DFT results

Q: What does DFT (PBEsol) give for Cu3Au-type MnPt<sub>3</sub> (remark: doubtful: it includes the strain energy of another functional's geometry)?
A: The formation enthalpy is -0.3 eV atom⁻¹.

Task: estimate the rev-vdW-DF2 result for ordered SnS<sub>0.6</sub>Se<sub>1.4</sub> (Cm).
Answer: formation enthalpy -0.4 eV atom⁻¹

Q: What does DFT (PBEsol) give for NaLaHf<sub>2</sub>O<sub>6</sub> (P4/mmm)?
A: The formation enthalpy is -3.3 eV atom⁻¹.

Task: estimate the RPBE result for MnSnO<sub>4</sub> (Cmmm) (remark: doubtful: it includes the strain energy of another functional's geometry).
Answer: formation enthalpy -1.4 eV atom⁻¹

Q: What does DFT (PBEsol) give for AuAlSeTe (R3m)?
A: The formation enthalpy is -0.3 eV atom⁻¹.

Task: estimate the PET-OMat-S (machine-learned potential) result for ordered In<sub>0.25</sub>Al<sub>0.75</sub>As<sub>0.25</sub>P<sub>0.75</sub> (Cm).
Answer: formation enthalpy -0.5 eV atom⁻¹

Q: What does DFT (PBEsol) give for GeSi<sub>5</sub>C<sub>6</sub> (P3m1) (remark: doubtful: it includes the strain energy of another functional's geometry)?
A: The formation enthalpy is -0.1 eV atom⁻¹.

Task: estimate the DFT (PBE) result for ordered AlP<sub>0.5</sub>Sb<sub>0.5</sub> (R3m).
Answer: formation enthalpy -0.3 eV atom⁻¹

Q: What does PBE+D3 give for Al4Se3S (P3m1)?
A: The formation enthalpy is -0.8 eV atom⁻¹.

Q: What does r2SCAN meta-GGA give for KInSTe (Pmm2)?
A: The formation enthalpy is -0.9 eV atom⁻¹.

Q: What does DFT (PBEsol) give for Li<sub>8</sub>HfO<sub>6</sub> (R-3)?
A: The formation enthalpy is -2.3 eV atom⁻¹.

Q: What does DFT (PBE) give for Cr4Ga13Si4 (F-43m)?
A: The formation enthalpy is -0.1 eV atom⁻¹.

Q: What does optB88-vdW give for ZrTaCSi (R3m) (remark: doubtful: it includes the strain energy of another functional's geometry)?
A: The formation enthalpy is -0.6 eV atom⁻¹.

Q: What does DFT-LDA give for MgTiH<sub>3</sub> (Cmcm) (remark: doubtful: it includes the strain energy of another functional's geometry)?
A: The formation enthalpy is -0.4 eV atom⁻¹.

Task: estimate the revPBE result for NaBaZrBiO<sub>6</sub> (F-43m) (remark: doubtful: it includes the strain energy of another functional's geometry).
Answer: formation enthalpy -2.1 eV atom⁻¹

Task: estimate the MACE-MPA-0 (machine-learned potential) result for K5Sr2Sb3 (I4/mmm).
Answer: formation enthalpy -0.6 eV atom⁻¹